First-principles data

Formula  Space group  System  Theory  Remark  Result
Ba2PbSn3O9  P4/mmm  at 5 GPa  r2SCAN  -  mean electron mass 0.25 m_e
AlGa$_2$As$_3$  Cm, #8  -1.5% uniaxial strain parallel to [100]  PBE  -  volume 23.7 Å³/atom
Mo$_8$N$_5$  Cmmm, #65  -  PBE  -  energy of formation -0.30 eV/atom
NiPtGe  I$\bar{4}$m2, #119  -  PBEsol  -  resistivity times mean free path, ρλ (in the basal plane) 16.20 10⁻¹⁶ Ω m²; resistivity times mean free path, ρλ (along c) 6.224 10⁻¹⁶ Ω m²
Ge$_7$Si$_5$  Cm, #8  -  GFN1-xTB (tight binding)  -  volume 23.3 Å³/atom
AgS  C2/c  -  LDA  -  density of states within about 0.4 eV of the Fermi level 0.380 states/eV per atom
ZrN (zirconium nitride)  P6$_3$/mmc, #194  ε = +1% along [0001], all other strain components zero  PBEsol  without LO-TO splitting  top optical phonon 625 cm-1
CuAl  P-6m2  -2.25% uniaxial strain along [0001]  PET-OMAD-S (machine-learned potential)  -  lowest optical phonon at the zone centre (negative if imaginary) 182.2 cm⁻¹
Cd4SeTe3  R3m  -  PET-OMat-S (machine-learned potential)  -  volume 34.7 Å³/atom
CuW  P4/mmm, #123  -  PET-OMAD-S (machine-learned potential)  -  lowest optical phonon at the zone centre (negative if imaginary) 147.5 cm⁻¹
ordered Mg$_{0.2}$Hg$_{0.2}$Zn$_{0.6}$S  R3m, #160  -  LDA  -  volume 20.4 Å³/atom
ordered FeW$_{0.5}$Mo$_{0.5}$O$_4$  P2, #3  +1.6% biaxial (010) strain at constant perpendicular cell length  PET-OMat-S (machine-learned potential)  -  energy relative to the unstrained cell 5.556 meV/atom; mean in-plane stress, positive in tension 4.538 GPa
MoLi$_5$NAs$_2$  P4/mmm, #123  -  PBEsol  -  energy of formation -0.52 eV/atom
SnS  -  sheet, +1.6% uniaxial strain along a shortest lattice vector  PBEsol  -  lowest optical phonon at the zone centre (negative if imaginary) 15.11 cm⁻¹
NbV$_2$RuO$_8$  C2/m, #12  -  PET-OMat-S (machine-learned potential)  -  bulk modulus 189 GPa
PbBi2Te4  I-4m2  -  PET-OMAD-S+D3(BJ) (machine-learned potential)  -  volume 33.3 Å³/atom
NiFe$_3$B$_4$  Cm, #8  -  PBE  -  energy of formation -0.34 eV/atom
CoMgO$_2$  Pmmm, #47  -  PBE  -  energy of formation -1.68 eV/atom
GeTiO$_4$  P6$_3$mc, #186  -  PBEsol  doubtful  mean electron mass 5.09 m_e
ordered CoGe$_{0.5}$Si$_{0.5}$  P4/mmm, #123  under an applied pressure of 8 GPa  PBEsol  -  net moment 0.21 μB/atom
ordered Ba$_{0.5}$Sr$_{0.5}$HfO$_3$  P4/mmm, #123  -  PBEsol  -  density 7.925 g/cm³; mean distance to the nearest neighbour 2.234 Å; lattice constant a 4.141 Å; lattice constant c 8.282 Å; mean distance from the Hf site to its 6 nearest neighbours 2.071 Å
BiLi$_2$AsF$_{12}$  P$\bar{1}$, #2  +1.6% biaxial strain parallel to (001)  PBE  doubtful  mean electron mass 2.01 m_e
In2PAs  Pmm2  -  PBEsol  -  volume 26.8 Å³/atom
WNb2ReS8  Pmm2  -2% biaxial strain in the (001) plane  GFN1-xTB (tight binding)  doubtful: it relaxed to a cell whose proportions differ from the given one's by over 8%  density of states within about 0.4 eV of the Fermi level 0.424 states/eV per atom; energy relative to the unstrained cell 5.724 meV/atom; mean in-plane stress, positive in tension -3.118 GPa